Calculated properties

We ran PBEsol on HSE06 geometries on the V_O-Mg_Zr associate in monoclinic zirconium oxide in P2_1/c (charge -1, spin 1/2, on the O site with 3 Zr at a mean 2.09 Å, about C1 symmetry, nucleus: O with 2 Zr at 2.00 to 2.03 Å and 1 Mg at 2.13 Å, 3.62 Å from the atom with the most spin) and found that its isotropic part of the ¹⁷O hyperfine tensor is -10.6 MHz, its uniaxial hyperfine constant b of the oxygen-17 nucleus (A∥ = a + 2b) is -1.59 MHz, its eQV_zz/h at the ¹⁷O nucleus is 0.85 MHz and its net spin within the atom's Voronoi cell is 0.028 electrons.

When the V_Al-N_O associate in θ-aluminium oxide (charge +1, spin 1/2, on the Al site with 4 O at a mean 1.77 Å and the O site with 3 Al at a mean 1.83 Å, about C1 symmetry, nucleus: O with 3 Al at 1.74 to 1.90 Å, 2.63 Å from the atom with the most spin) is calculated with DD-PBE0 on HSE06 geometries, the isotropic part of the ¹⁷O hyperfine tensor is -8.25 MHz, the uniaxial hyperfine constant b of the oxygen-17 nucleus (A∥ = a + 2b) is -2.98 MHz, the eQV_zz/h at the ¹⁷O nucleus is 3.17 MHz and the net spin within the atom's Voronoi cell is 0.015 electrons.

When Mg on Hf's site next to S on O's site in monoclinic HfO2 in P21/c (charge -1, spin 1/2, on the O site with 3 Hf at a mean 2.08 Å, about C1 symmetry, nucleus: O with 4 Hf at 2.14 to 2.23 Å, 2.9 Å from the atom with the most spin) is calculated with r2SCAN on HSE06 geometries (remark: this charge is never the stable one; in a test radical the isotropic part was over 25% off the all-electron value), the isotropic part of the ¹⁷O hyperfine tensor is -11.9 MHz and the uniaxial hyperfine constant b of the oxygen-17 nucleus (A∥ = a + 2b) is -5.33 MHz.

We ran r2SCAN on HSE06 geometries on the Y_Zr-Al_Zr associate in ordered Hf0.5Zr0.5O2 in Pc (polar orthorhombic phase, Hf and Zr in alternate (001) planes, charge -1, spin 1/2, about C1 symmetry, nucleus: O with 1 Hf at 2.05 Å, 1 Zr at 2.12 Å and 1 Y at 2.14 Å, 2.93 Å from the atom with the most spin) (remark: this charge is never the stable one; in a test radical the isotropic part was over 25% off the all-electron value) and found that its isotropic part of the ¹⁷O hyperfine tensor is -5.43 MHz and its uniaxial hyperfine constant b of the oxygen-17 nucleus (A∥ = a + 2b) is -4.79 MHz.